Mg₂CdAs₂ [No. 142], temperature: 300 | Boltzmann equation in PET-MAD, on a structure that the potential relaxed and DFT didn't | direction-averaged lattice thermal conductivity at 300 K from the phonon BTE with a machine-learning interatomic potential: 1.10 W/mK | lattice thermal conductivity (LTC) along the highest-LTC direction, MLFF-based BTE, 300 K: 1.15 W/mK | MLIP-BTE phonon thermal conductivity at 300 K, minimised over all directions: 1.01 W/mK | lattice thermal conductivity anisotropy ratio κ_max/κ_min at 300 K (BTE, machine-learned potential): 1.14 | mean phonon thermal conductivity κph at 300 K for isotopically pure material (Boltzmann transport, machine-learned force field): 1.11 W/mK | avg. phonon linewidth/frequency (300 K, BTE, ML potential): 2.87 %
ZnSnO₂ [No. 31] | r2SCAN+rVV10 | formation energy: -1.48 eV atom⁻¹
ScPSe₄ [No. 12] | DFT-HSE06 | net spin moment: 0.00 μB per atom
RaTaNbSe₄ [No. 57] | DFT-HSE06 | net spin moment: 0.00 μB per atom
ZnBe₃Se₄ [No. 115], temperature: 300 | Boltzmann equation in r2SCAN+rVV10 | lattice thermal conductivity (κxx + κyy + κzz)/3 at 300 K (r2SCAN, BTE): 26.76 W/mK | lattice thermal conductivity along the least conductive direction at 300 K (dispersion-corrected r2SCAN): 17.1 W/mK | κL,max/κL,min at 300 K (r2SCAN, BTE): 1.85 | r2SCAN Boltzmann-equation mean phonon linewidth relative to frequency at 300 K: 0.44 % | wave-like tunneling fraction of the lattice thermal conductivity at 300 K from the Boltzmann transport equation with r2SCAN: 0.26 %
YZr5N6 [C2/m] | DFT-r2SCAN | formation energy: -1.94 eV atom⁻¹
BiTiSe₂ [No. 166], (011̄8) facet | r2SCAN+rVV10 | E_vac − EF: 4.51 eV
ZnGa₄ON₄ [No. 186] | DFT-HSE06 | HSE06 minimum same-k energy spacing from the lowest conduction band to the next near the conduction band minimum (up to 5 eV): 0.38 eV
Cs₃InBi₂ [No. 72] | G0W0 from r2SCAN (with r2SCAN's spin-orbit coupling added) | calculated G0W0+SOC direct band gap: 0.66 eV | calculated Eg,dir − Eg (G0W0+SOC): 0.08 eV
Ag₂CdSiS₄ [No. 121] | DFT-r2SCAN | electron density-of-states effective mass: 0.22 m0 | hole DOS mass: 3.00 m0 | minimum CB to CB+1 separation ΔE_min around the CBM: 1.63 eV | smallest principal value of the conduction-band effective mass tensor: 0.21 m0 | electron effective mass in the heaviest direction: 0.27 m0 | abs(Ec↑ − Ec↓): 0.00 eV
SrBi₂S₄ [No. 62], non-spin-polarized | DFT-r2SCAN | volume per atom: 28.0 Å^3/atom
Sc5MgRe4 [P4/mmm] | DFT-PBEsol | volume per atom: 18.0 Å^3/atom
InNb6N3 [P63/mmc] | DFT-r2SCAN | G-modulus: 95 GPa | Young's modulus: 248 GPa
Pr₂O₂S [No. 164] | DFT-HSE06 (remark: 4f levels left out) | calculated band gap Eg: 3.94 eV
HoRhGe₂ [No. 71], (001) facet | DFT-r2SCAN | E_vac − EF: 2.90 eV
WP [No. 194], (101̄0) facet | DFT-r2SCAN | specific surface energy: 1.49 J m⁻²
AgCd₂InS₄ [No. 8] | r2SCAN+rVV10 | r2SCAN-BTE κl ∥ a at 300 K: 0.93 W/mK | component of the lattice thermal conductivity tensor along b at 300 K (DFT-r2SCAN, BTE): 1.56 W/mK | κL,c(300 K) from DFT (r2SCAN) + phonon BTE: 0.96 W/mK | phonon mean-free-path at a normalised accumulated thermal conductivity of 0.5 at 300 K (Peierls–Boltzmann equation, r²SCAN): 7.0 nm | average LTC at 300 K excluding isotope scattering, from r2SCAN Boltzmann transport calculations: 1.15 W/mK | four-phonon contribution to the total scattering rate of heat-carrying phonons at 300 K (BTE, r2SCAN): 35.3 %
K3NaMg2Si2O8 [Pc] | r2SCAN+rVV10 | net spin moment: 0.00 μB per atom
BaNb7O9 [P4/mmm] | DFT-r2SCAN | G-modulus: 131 GPa | Young's modulus: 328 GPa
Ti₂InP [No. 187] | DFT-r2SCAN | net spin moment: 0.00 μB per atom
SrAlSn [P3m1] | DFT-r2SCAN | net spin moment: 0.00 μB per atom
Li₂Ba₅Ga₂P₄H₂S₂ [No. 44] | DFT-r2SCAN | net spin moment: 0.00 μB per atom
Bi₂VTe₄ [No. 166] | r2SCAN+rVV10 | volumetric mass density: 7.35 g/cm^3 | energy above the convex hull of competing phases: 38 meV/atom | atomisation energy per atom: 3.20 eV atom⁻¹
Na2GdYSe4 [R-3m] | DFT-r2SCAN | bulk modulus B: 41 GPa